Calculated properties

compound, symmetry, method, remark, formation energy referenced to the Immm phases of Mg3Zn2 and Mg3Cd2 [meV per atom]
monoclinic ordered Mg0.6Zn0.3Cd0.1, #8, rev-vdW-DF2, doubtful: it includes the strain energy of another functional's geometry, 5.970